Simulation summary

Ag$_{2}$Pt (100) surface (P2/m, #10), 13.8 Å thin film by DFT-HSE06 -> mean density of states in a window of roughly ±0.2 eV centred on E$_{F}$ 0.305 states/eV per atom
GaInZn$_{2}$Ag$_{2}$S$_{6}$ (P1, #1) by PET-OMAD-S (machine-learned potential) -> average volume per atom 21.3 A^3/atom
Fe3Pd5 (Cmmm), neutral Fe vacancy (next to 4 Fe and 8 Pd), 32-atom cell, Pd-rich by DFT-PBEsol -> E$_{f}$ 1.22 eV
Co$_{9}$Ir$_{5}$ (P3m1, #156), cobalt-site manganese (site 2 of 9), x_Mn = 11.1% by PBEsol+DMFT -> largest local d moment surviving at long times in the paramagnet 0.867 μ_B, instantaneous d-shell moment (maximum over sites) 2.139 μ_B
Sn$_{2}$CaSe$_{3}$ (010) surface (C2/m, #12), 19.0 Å thin film by DFT-r2SCAN -> electron affinity 4.44 eV
Cr$_{3}$N (P312, #149), neutral chromium-on-nitrogen antisite, supercell of 24 atoms by DFT-r2SCAN -> mean density of states in a window of roughly ±0.4 eV centred on E$_{F}$ 0.884 states/eV per atom
Al$_{4}$Cu$_{2}$Fe (101) surface (I4/mmm, #139), 11.5 Å thin film by WC (remark: doubtful: it includes the strain energy of another functional's geometry) -> γ$_{surf}$ 1.77 J/m^2
Cu$_{7}$Rh$_{3}$ (110) surface (C2/m, #12), 14.1 Å thin film by r2SCAN+SOC -> WF 4.70 eV
Pd$_{5}$Rh (101) surface (P4/mmm, #123), 10.6 Å thin film by DFT (LDA) -> WF 5.24 eV
SnMo$_{3}$S$_{7}$Te (P3m1, #156) by r2SCAN+rVV10 -> mean density of states in a window of roughly ±0.4 eV centred on E$_{F}$ 0.081 states/eV per atom
GaNi$_{5}$Ir$_{2}$ (Fmmm, #69) by SevenNet-l3i5 (machine-learned potential) -> average volume per atom 12.1 A^3/atom
Al$_{3}$GaP$_{2}$Sb$_{2}$ (010) surface (Cm, #8), 8.2 Å thin film by DFT-HSE06 -> γ$_{surf}$ 0.66 J/m^2
W$_{3}$Ti (010) surface (Immm, #71), 4.4 Å thin film by HSEsol -> WF 4.78 eV
NpAs2 (P4/nmm), neutral Np vacancy, 24-atom cell by DFT-HSE06 -> mean density of states in a window of roughly ±0.4 eV centred on E$_{F}$ 0.443 states/eV per atom, spin polarization near the Fermi level 9.37 %, maximum local spin moment 2.945 μ_B
MoTaS$_{3}$Se (R3m, #160), neutral selenium-on-sulfur antisite (site 2 of 3), 24 atoms per supercell, pure elements as reference by DFT-r2SCAN (remark: doubtful: it includes the strain energy of another functional's geometry) -> E$_{f}$ 0.52 eV
Ga$_{2}$Gd (11$\bar{2}$0) surface (P6/mmm, #191), 4.2 Å thin film by DFT-HSE06 -> mean density of states in a window of roughly ±0.2 eV centred on E$_{F}$ 0.671 states/eV per atom, spin polarization near the Fermi level 6.66 %, maximum local spin moment 7.258 μ_B
rhombohedral vanadium sesquioxide by SOGGA -> mean density of states in a window of roughly ±0.4 eV centred on E$_{F}$ 0.776 states/eV per atom, spin polarization near the Fermi level 49.61 %, maximum local spin moment 1.145 μ_B [experimental value: ordered moment = 1.2 μB (for V)]
Tc$_{2}$P$_{3}$, (100) film, ≈10 Å thick, P → As substitution at the outermost P sites by DFT-PBEsol -> WF 4.93 eV
CuAg (Cmmm, #65) by DFT-r2SCAN -> a 5.728 Å, lattice constant b 14.27 Å, length of lattice vector c 2.827 Å, crystallographic density D$_{x}$ 9.856 g cm⁻³, avg. NN distance r$_{NN}$ 2.586 Å, closest atom–atom distance 2.424 Å [experimental value: CuAg (amorphous): density = 9.75 g/cm³ (metallic glass)]
Ni3CuSn3 (Cm), (010) surface, 4.0 Å film by DFT (LDA) -> WF 4.78 eV
Sn$_{5}$InO$_{3}$F$_{3}$Br$_{3}$ (P1, #1), middle pair by PET-OMat-S (machine-learned potential) -> pair interaction energy E$_{int}$ (negative values indicate attraction) -0.101 eV
TiZrMg$_{2}$ (110) surface (P4mm, #99), 4.2 Å thin film by DFT-r2SCAN -> γ$_{surf}$ 1.27 J/m^2
Cs$_{3}$H$_{2}$Br (P$\bar{3}$m1, #164), cesium-site rubidium (next to 6 H), 1/12 substitution by DFT-r2SCAN -> a 4.724 Å, length of lattice vector c 11.64 Å, average nearest-neighbor distance at the 6-coordinate dopant site 3.167 Å, ΔV$_{atom}$/V$_{atom}$ -1.270 %
CuAuYSi$_{2}$ (100) surface (I$\bar{4}$m2, #119), 6.1 Å thin film by HSEsol -> WF 4.35 eV
Ag$_{2}$GeTe$_{3}$ (010) surface (Cc, #9), 13.3 Å thin film by DFT-HSE06 -> calculated lowest direct bandgap 0.874 eV
Y4Bi3 (I-43d), Cd substituting for Bi, 1 in 12 by DFT-r2SCAN -> mean density of states in a window of roughly ±0.4 eV centred on E$_{F}$ 0.896 states/eV per atom
PdTi2Ge2 (P4/mbm), (100) surface, 9.6 Å film by DFT-r2SCAN -> WF 3.73 eV
MgMn4O8 (C2) by PBEsol+DMFT -> largest local d moment surviving at long times in the paramagnet 3.858 μ_B, instantaneous d-shell moment (maximum over sites) 3.944 μ_B
Ga$_{4}$Au$_{3}$MgSr$_{2}$ (P$\bar{4}$m2, #115), neutral vacancy on the gold sublattice (5-fold site), supercell of 30 atoms by DFT-HSE06 -> mean density of states in a window of roughly ±0.4 eV centred on E$_{F}$ 0.398 states/eV per atom
CoRhSrO$_{6}$ (P312, #149), neutral rhodium self-interstitial, supercell of 27 atoms by HISS -> net μ$_{spin}$ per cell 3 μ_B, maximum local spin moment 0.531 μ_B
LiF$_{2}$H (P6$_{3}$/mmc, #194), neutral vacancy on the fluorine sublattice, 32 atoms per supercell, pure elements as reference by DFT-r2SCAN -> E$_{f}$ 6.57 eV
Zn$_{5}$Ba (Cmcm, #63), zinc-site cadmium (site 2 of 3), 1/20 substitution by optB88-vdW -> mean density of states in a window of roughly ±0.4 eV centred on E$_{F}$ 0.404 states/eV per atom